Simulation summary

1. orthorhombic RbKS (space group Pnma, no. 62): r2SCAN+rVV10 G 10 GPa, Young's modulus E 27 GPa